{"formula": "substrate-free ultrathin HfO2 film (polar orthorhombic Pmn21 parent phase, (110) orientation, 5 cation layers)", "case": "Miller indices referred to a 3.4 × 5.1 × 3.8 Å cell, 4 H2O adsorbed per 47 Å² surface cell on each side", "xc": "r2SCAN+rVV10", "remark": "the same calculation in HSE06 missed its lab check; sensitive to the arrangement of H; the k-mesh can miss a band edge", "ionisation energy (from the bulk band edge, mean of both faces) [eV]": 5.84}
{"formula": "a free-standing (111) film of 5 cation layers cut from monoclinic (P21/c) ZrO2", "case": "2×1 cell, bare", "xc": "one-shot HSE06 on r2SCAN+rVV10 orbitals and geometries", "remark": "not checked against measurements; the k-mesh can miss a band edge", "ionisation energy (mean of both faces) [eV]": 7.86, "electron affinity (mean of both faces) [eV]": 2.43, "computed band gap (counting any surface states) [eV]": 5.42}